Simulation summary

Crystal	Space group	Functional	Tc atomic magnetic moment μ(Tc) [Bohr magnetons]	F atomic magnetic moment μ(F) [Bohr magnetons]
SrTcF$_{6}$	R-3	r2SCAN	1.73	0.07